Calculated properties

Crystal, Space group, System, Theory, Remark, Result
anatase titanium(IV) oxide, I4₁/amd, "Y_Ti–Y_Ti pair, charge -1, spin 1/2, about C1 symmetry, nucleus: Ti with 6 O at 1.84 to 2.05 Å, 2.05 Å from the atom with the most spin", r2SCAN on HSE06 geometries, in a test radical the isotropic part was over 25% off the all-electron value, A_iso(⁴⁷Ti) 5.18 MHz; ⁴⁷Ti anisotropic hyperfine coupling b (A∥ = a + 2b) -0.23 MHz
a shorted capacitor of polar (Pca21) ZrO2 (111) between Ag(111) electrodes, -, "6 cation planes thick, fcc Ag strained to fit the film, abrupt single-domain model, polarization counted from cubic fluorite", PBEsol with a finer k-mesh on r2SCAN+rVV10 geometries, the same calculation in HSE06 missed its lab check; the electrode is strained by up to 6.2%, electron Schottky barrier height with polarization pointing away from the interface 1.43 eV; n-type Schottky barrier with polarisation pointing towards the interface 0.96 eV; hole SBH at the interface on the tail side of the polarization vector 2.41 eV; p-type SBH (polarization into the interface) 2.89 eV
RhSi, Pnma, "I migration by the interstitial mechanism, at rest I takes a site of Si and pushes that atom out", RPBE on rescaled r2SCAN geometries, "not checked against measurements; the lowest interstitial has a host atom off its site, which may take a high barrier to reach; the small cell strains the interstitial, raising its energy; the small cell strains the saddle, raising its energy; a lower path may have been missed", activation barrier for 3D migration neglecting zero-point vibrational energy 2.74 eV; Em for 3D diffusion (incl. r2SCAN ZPE) 2.73 eV
SiH₂F₂* → SiH₂F* + F* step on ZrSi₂(021) with Si termination and axes c < a < b, -, -, RPBE//rev-vdW-DF2, DFT didn't follow the whole path, ETS − E(gas-phase reactant) 0.78 eV
short-circuited RuAl/PbTiO₃/RuAl (001) heterostructure with Ru-terminated RuAl and with PbTiO₃ in the tetragonal P4mm phase, -, "thickness 16 cation planes, TiO₂ at the lower interface and PbO at the upper, CsCl-type RuAl electrodes at the film's in-plane lattice constant, abrupt interfaces, one domain, P↓ pointing away from the top interface", r2SCAN+rVV10, "not checked against measurements; the electrode is strained by up to 8.0%; carriers spilled into the film in r2SCAN+rVV10, so barriers and fields reflect a pinned band edge, not the interface", OOP polarization at E = 0 for the atomic configuration at the center of the film 83.1 μC/cm2; electric flux density D at mid-thickness of the film 82.0 μC/cm2
cubic Y2O3, Ia-3, "Si on Y's site next to a vacancy of Y, charge -1, spin 1/2, on the Y site with 6 O at a mean 2.28 Å and the Y site with 6 O at a mean 2.28 Å, about C1 symmetry, nucleus: O with 1 Si at 1.68 Å and 3 Y at 2.53 to 2.87 Å, 2.72 Å from the atom with the most spin", r2SCAN on HSE06 geometries, this charge is never the stable one, ¹⁷O quadrupolar coupling constant CQ -3.75 MHz; ∫(ρ↑ − ρ↓) dV over the atom's Voronoi cell 0.070 electrons
"loss of one F atom from adsorbed SiF(CH₃)₃ to the Pt(111) surface, leaving Si(CH₃)₃* and F*", -, -, harmonic transition-state theory on RPBE//rev-vdW-DF2, "the reactant is unbound in this method, so this means little", lg(k_fwd/s⁻¹) at 200 °C -7.4; lg(k_fwd/s⁻¹) at 300 °C -4.0; lg(k_fwd/s⁻¹) at 400 °C -1.6
bare Ru(0001), -, "B atom (bonded to 3 C, and to 3 Ru of the surface) of intact adsorbed BMe3, coverage 0.99 per nm²", PBEsol ΔSCF on r2SCAN+rVV10 geometries, not checked against measurements, "core-level B 1s binding-energy shift (relative to B bonded to 3 C in gaseous BMe3, after adding the adsorbate-free surface's work function) -2.03 eV"